isotropic Eliashberg theory in r²SCAN gives PdPb2Bi2 (No. 129) a superconducting T_c within the isotropic approximation to Eliashberg theory of 5.9 K.
isotropic Eliashberg theory in PBEsol gives In3O4 (No. 227) a superconducting T_c within the isotropic approximation to Eliashberg theory of 22.6 K.
Measurements on NbB2 (P6/mmm) find a superconducting temperature of 0.62 K (conflicting reports). isotropic Eliashberg theory in PBEsol predicts that NbB2 (No. 141) has a superconducting T_c within the isotropic approximation to Eliashberg theory of 6.8 K.
isotropic Eliashberg theory in r²SCAN predicts that TiV9W2Si4 (No. 115) has a superconducting T_c within the isotropic approximation to Eliashberg theory of 14.0 K.
In experiments on La3S4 (I-43d), the superconducting temperature is 8.2 K (Th3P4 type). isotropic Eliashberg theory in r²SCAN predicts that La3S4 (No. 220) (spin-orbit: if heavy) has a superconducting T_c within the isotropic approximation to Eliashberg theory of 16.7 K.
isotropic Eliashberg theory in r²SCAN gives SrCu2Si (R-3m) a superconducting T_c within the isotropic approximation to Eliashberg theory of 0.0 K.
isotropic Eliashberg theory in r²SCAN predicts that Ti2MoC2N (No. 194) (spin-orbit: if heavy) has a superconducting T_c within the isotropic approximation to Eliashberg theory of 19.0 K.
isotropic Eliashberg theory in r²SCAN predicts that LiPd3H4 (No. 55) has a superconducting T_c within the isotropic approximation to Eliashberg theory of 9.2 K.
isotropic Eliashberg theory in r²SCAN gives Zr5NbN6 (No. 12) a superconducting T_c within the isotropic approximation to Eliashberg theory of 19.3 K.
Eliashberg theory (on r²SCAN's linear response, with PBEsol's spin-orbit correction) predicts that NbSiTe (No. 129) (spin-orbit: if heavy) has a superconducting T_c within the isotropic approximation to Eliashberg theory of 0.0 K, an anisotropic Migdal–Eliashberg critical temperature T_c (r²SCAN, SOC-corrected where applicable) of 0.0 K, an electron-phonon interaction constant λ of 0.26, a logarithmic average phonon frequency ω_log in r2SCAN, including any spin-orbit correction of 18.0 meV, a Sommerfeld coefficient γ (r2SCAN, SOC-corrected where applicable) of 3.90 mJ/(mol K²) and an electron–phonon coupling constant times mean square phonon energy (r2SCAN, including any spin–orbit correction) of 151 meV².
Eliashberg theory (on r²SCAN's linear response, with PBEsol's spin-orbit correction) predicts that Au2SnGe (No. 59) (spin-orbit: if heavy) has a superconducting T_c within the isotropic approximation to Eliashberg theory of 2.2 K, an anisotropic Migdal–Eliashberg critical temperature T_c (r²SCAN, SOC-corrected where applicable) of 2.3 K, an electron-phonon interaction constant λ of 0.78, a logarithmic average phonon frequency ω_log in r2SCAN, including any spin-orbit correction of 5.9 meV, a Sommerfeld coefficient γ (r2SCAN, SOC-corrected where applicable) of 5.52 mJ/(mol K²) and a clean-limit London penetration depth (r2SCAN, with any spin-orbit correction) of 40 nm.
isotropic Eliashberg theory in r²SCAN gives Pt7Ga (No. 225) a superconducting T_c within the isotropic approximation to Eliashberg theory of 1.5 K.
isotropic Eliashberg theory in r²SCAN gives Mg3B5C (P-62m) a superconducting T_c within the isotropic approximation to Eliashberg theory of 1.6 K.
isotropic Eliashberg theory in r²SCAN predicts that Ca4ZnSi7 (No. 5) has a superconducting T_c within the isotropic approximation to Eliashberg theory of 0.3 K.
isotropic Eliashberg theory in PBEsol predicts that ZrMoGe (Cmce) has a superconducting T_c within the isotropic approximation to Eliashberg theory of 2.8 K.
isotropic Eliashberg theory in r²SCAN gives PdAu4Be5 (No. 123) a superconducting T_c within the isotropic approximation to Eliashberg theory of 3.0 K.